DFT results

Li6Cu2ZnGe3 (Imm2) by r2SCAN+rVV10 => calculated bandgap energy 0.00 eV